Simulation summary

compound; system; method; remark; result
a-SiO2 slab with 4.1 surface OH per nm²; "reaction O-H* + HfCl4 → O-HfCl3* + HCl at a full inhibitor layer of bis(dimethylamino)dimethylsilane (bound by SiMe2(NMe2)2 + H* → SiC4H12N* + C2H7N; 2.1 per nm²), less one molecule per cell,, cell footprint 1.45 nm², gas pressure set to 10 Pa"; transition-state theory on ωB97M-V//r2SCAN+rVV10; "not checked against measurements; an unconfirmed saddle; one patch of a glass that a learned potential made; the reference layer relaxed to a lower form; the slab has a lower form; with estimated vibrations"; "Arrhenius activation energy of the reaction from the adsorbed state (250 °C) 0.72 eV; log10 of the rate constant of the reaction from the adsorbed state in s⁻¹ (250 °C) 6.2; log10 of the reaction probability per collision (250 °C) 0.0"
a-Al2O3 slab with 7.2 surface OH per nm²; reaction O-H* + SiCl4 → O-SiCl3* + HCl, cell footprint 1.11 nm², gas pressure set to 10 Pa; transition-state theory on rev-vdW-DF2//r2SCAN+rVV10; "this method missed its lab check on sticking probabilities; a higher saddle may lie on the way; includes a surface proton's move; one patch of a glass that a learned potential made; other bonds change too; the slab has a lower form"; "Arrhenius activation energy of the reaction from the adsorbed state (250 °C) 0.14 eV; log10 of the rate constant of the reaction from the adsorbed state in s⁻¹ (250 °C) 11.2"
clean ruthenium (0001) surface; "reaction Ru(dmbd)(CO)3 → Ru(dmbd)(CO)2* + CO* (Ru(dmbd)(CO)3 = tricarbonyl(2,3-dimethylbutadiene)ruthenium) at a full inhibitor layer of (dimethylamino)trimethylsilane (bound by SiMe3(NMe2) → SiC5H14N* + ½ H2; 1.9 per nm²), less one molecule per cell,, cell footprint 1.57 nm², gas pressure set to 10 Pa"; transition-state theory on rev-vdW-DF2//r2SCAN+rVV10; "not checked against measurements; from a constrained structure, not a true saddle; with estimated vibrations"; "Arrhenius activation energy of the reaction from the adsorbed state (250 °C) 0.16 eV; log10 of the rate constant of the reaction from the adsorbed state in s⁻¹ (250 °C) 11.6; log10 of the reverse rate constant in s⁻¹ (250 °C) 8.5; log10 of the forward rate per site in s⁻¹, ignoring the reverse reaction (250 °C) 4.1"
amorphous Si3N4 with 4.3 NH2 and 4.3 NH per nm²; reaction benzaldehyde → C7H6O* (in which the surface's Si-N bond parts), 1.16 nm² cell, gas at 10 Pa; transition-state theory on HSE06-D3(BJ)//r2SCAN+rVV10; "r2SCAN+rVV10 missed its lab check on sticking probabilities; its edge-sharing tetrahedra may be unusually reactive; one patch of a glass that a learned potential made; the slab has a lower form"; "Arrhenius activation energy of the reaction from the adsorbed state (250 °C) 1.21 eV; log10 of the rate constant of the reaction from the adsorbed state in s⁻¹ (250 °C) -0.6; log10 of the reverse rate constant in s⁻¹ (250 °C) -3.4; log10 of the forward rate per site in s⁻¹, ignoring the reverse reaction (250 °C) -6.0"
clean molybdenum (110) surface; "reaction SiMe3(NMe2) → C5H14NSi* + H* (by C-H scission; SiMe3(NMe2) = (dimethylamino)trimethylsilane), cell footprint 1.12 nm², gas pressure set to 10 Pa"; transition-state theory on r2SCAN+rVV10; this method missed its lab check on sticking probabilities; "Arrhenius activation energy of the reaction from the adsorbed state (250 °C) 0.30 eV; log10 of the prefactor of the reaction from the adsorbed state in s⁻¹ (250 °C) 12.0; log10 of the rate constant of the reaction from the adsorbed state in s⁻¹ (250 °C) 9.1; log10 of the reverse rate constant in s⁻¹ (250 °C) -0.2; log10 of the reaction probability per collision (250 °C) 0.0"
clean tungsten (110) surface; "reaction [Cl]* + Hf(NMe2)4 → NMe2* + [Cl]Hf(NMe2)3 (Hf(NMe2)4 = tetrakis(dimethylamido)hafnium) at a full inhibitor layer of trichloro(propyl)silane (bound by Si(nPr)Cl3 → SiC3H7* + 3 Cl*; 1.3 per nm²), cell footprint 1.48 nm², gas pressure set to 10 Pa"; transition-state theory on r2SCAN+rVV10; "not checked against measurements; from a constrained structure, not a true saddle; with estimated vibrations"; "Arrhenius activation energy of the reaction from the adsorbed state (250 °C) 0.70 eV; log10 of the prefactor of the reaction from the adsorbed state in s⁻¹ (250 °C) 13.1; log10 of the rate constant of the reaction from the adsorbed state in s⁻¹ (250 °C) 6.4; log10 of the reaction probability per collision (250 °C) -1.5"
clean copper (111) surface; "reaction Ru(tmm)(CO)3 → Ru(tmm)(CO)2* + CO* (Ru(tmm)(CO)3 = tricarbonyl(trimethylenemethane)ruthenium) at a full inhibitor layer of 1,3-dimethylimidazol-2-ylidene (bound by IMe → C5H7N2* + ½ H2; 3.4 per nm²), cell footprint 1.48 nm², gas pressure set to 10 Pa"; transition-state theory on r2SCAN+rVV10; "not checked against measurements; an unconfirmed saddle; with estimated vibrations"; "Arrhenius activation energy of the reaction from the adsorbed state (250 °C) 1.66 eV; log10 of the prefactor of the reaction from the adsorbed state in s⁻¹ (250 °C) 13.0; log10 of the rate constant of the reaction from the adsorbed state in s⁻¹ (250 °C) -3.0; log10 of the reverse rate constant in s⁻¹ (250 °C) -2.3; log10 of the reaction probability per collision (250 °C) -17.0"
a-HfO2 slab with 6.7 surface OH per nm²; reaction benzaldehyde → benzaldehyde* (bound by its C and its O), cell footprint 1.19 nm², gas pressure set to 10 Pa; transition-state theory on HSE06-D3(BJ)//r2SCAN+rVV10; "r2SCAN+rVV10 missed its lab check on sticking probabilities; one patch of a glass that a learned potential made"; "Arrhenius activation energy of the reaction from the adsorbed state (250 °C) 0.57 eV; log10 of the rate constant of the reaction from the adsorbed state in s⁻¹ (250 °C) 6.8; log10 of the reverse rate constant in s⁻¹ (250 °C) 11.8; log10 of the forward rate per site in s⁻¹, ignoring the reverse reaction (250 °C) 4.3"
bare TiN(100); reaction C6H6 → C6H5* + H* (by C-H scission, on the surface's metal atoms), 1.16 nm² cell, gas at 10 Pa; transition-state theory on optB88-vdW//r2SCAN+rVV10; "r2SCAN+rVV10 missed its lab check on sticking probabilities; its electronic state is in doubt"; "Arrhenius activation energy of the reaction from the adsorbed state (250 °C) 1.76 eV; log10 of the rate constant of the reaction from the adsorbed state in s⁻¹ (250 °C) -3.9; log10 of the reverse rate constant in s⁻¹ (250 °C) 6.4; log10 of the reaction probability per collision (250 °C) -12.7"